First-principles data

ScNi4As2(221) slab (P42/mnm, no. 136), no spin by r²SCAN -> γ_surf 1.50 J/m2
AgZn2AlS4 (I-42m, no. 121) by HSE06 -> computed E_g (direct) 3.04 eV, bandgap calculated with spin–orbit coupling (SOC) 3.03 eV, density 3.96 g/cm^3, energy above the lowest-energy combination of other phases 11 meV atom⁻¹
Sr2Ir2Ge (Immm, no. 71) by r2SCAN, from the Fermi surface -> mean plasma energy ħω_p 3.99 eV
chalcopyrite CdGeAs2, temperature: 300 by Boltzmann equation in the hybrid HSE06 -> avg. phonon linewidth/frequency (300 K, BTE, HSE06) 1.22 %, coherence fraction κ_C/κ_L at 300 K (HSE06, BTE) 1.48 %
RbCa2Nb3O10(001) slab (P4/mmm, no. 123) by r²SCAN -> γ_surf 0.25 J/m2
Ba4ZrO6 (R-3c, no. 167) by r2SCAN's bands fitted to HSE06's (with spin-orbit coupling) -> HSE06+SOC band gap of the bands used 4.58 eV
RaMo3O10 (P21/c, no. 14) by r2SCANh -> volume 14.2 Å^3/atom
Be2GeSiN4 (I-4, no. 82) by r²SCAN -> G-modulus 170 GPa, E 407 GPa
ordered ZnSe0.25S0.75 (P-43m, no. 215) by r²SCAN -> computed E_g 2.40 eV
BeZnSn2As4 (I-42m) by Boltzmann equation in r2SCAN+rVV10 -> ratio of coherence conductivity κ_c to total lattice thermal conductivity κ_L at 300 K (BTE with the r2SCAN functional) 0.46 %, κ_L,max/κ_L,min (r2SCAN+vdW, 300 K) 1.24, κ_lat along the lowest-conductivity axis (T = 300 K, r2SCAN+rVV10) 17.68 W/(m K), mean relative phonon linewidth at 300 K (dispersion-corrected r2SCAN) 0.5 %, orientation-averaged phonon thermal conductivity at 300 K from r²SCAN Boltzmann transport calculations 20.48 W/(m K)
Fe4RhSi (P4/mmm) by r²SCAN -> largest atom-resolved magnetic moment 3.12 μB, magnetic polarization J 0.00 T, magnitude of the spin polarization at the Fermi level 0.00 %, energy of the lowest non-ferromagnetic order relative to the ferromagnetic state -11 meV per magnetic atom
Cd4OS3(221) slab (P-43m, no. 215) by r²SCAN -> γ_surf 0.60 J/m2
NaInGe2O6 (C2/c, no. 15) by r2SCAN+rVV10 -> density 5.09 g/cm^3, energy above the lowest-energy combination of other phases -9 meV atom⁻¹, cohesive energy 4.86 eV atom⁻¹
Li4V7O12 (P21, no. 4) by r2SCAN+U (remark: the magnetic order is undecided) -> largest atom-resolved magnetic moment 1.86 μB, magnetic polarization J 0.00 T, energy of the lowest non-ferromagnetic order relative to the ferromagnetic state -75 meV per magnetic atom
CaSc2Te4 (C2/m, no. 12) by r²SCAN -> net spin moment 0.00 Bohr magnetons per atom
Bi2GeS4 (R3m, no. 160) by r2SCAN+rVV10 -> volume 24.6 Å^3/atom
Ag3PTe4 (Pmn21, no. 31) by r²SCAN -> electron-phonon coupling strength calculated with r2SCAN at a hole concentration of 0.05 per atom 0.395, Allen–Dynes log-average phonon frequency (0.05 holes/atom, r2SCAN) 4.8 meV, r2SCAN-based critical temperature for superconductivity in anisotropic theory under p-type doping of 0.05 holes per atom 0.2 K, r2SCAN T_c for p-type doping of 0.05 holes per atom 0.2 K
CuGa3As2Te2 (P-4m2, no. 115) by Boltzmann equation in r2SCAN -> ratio of coherence conductivity κ_c to total lattice thermal conductivity κ_L at 300 K (BTE with the r2SCAN functional) 0.00 %, lattice thermal conductivity anisotropy ratio κ_max/κ_min at 300 K (BTE, r2SCAN) 1.62, lowest directional κ_L at 300 K (r2SCAN) 9.40 W/(m K), average phonon broadening relative to mode frequency at 300 K from the BTE with the r2SCAN functional 0.70 %, orientation-averaged phonon thermal conductivity at 300 K from r²SCAN Boltzmann transport calculations 13.34 W/(m K)
CuAlGeS4(101) slab (I-4, no. 82) by r²SCAN (remark: may be polar) -> γ_surf 0.69 J/m2
ordered InAs0.25P0.75 (I-42m, no. 121) by r2SCAN+rVV10 -> computed E_g (direct) 0.82 eV
Ti3P-type Nb3Si(110) slab by r²SCAN -> WF 3.66 eV
ordered Mg0.25Zn0.75Se (I-42m, no. 121) by HSEsol -> static k value 8.4
TaVC(201) slab (P2/m, no. 10) by r2SCAN+rVV10 -> γ_surf 3.01 J/m2
Pd5Au (Cmmm, no. 65) by r2SCAN+rVV10 -> density 13.30 g/cm^3, energy above the lowest-energy combination of other phases 5 meV atom⁻¹, cohesive energy 4.35 eV atom⁻¹, D(E_F) 1.40 per eV per atom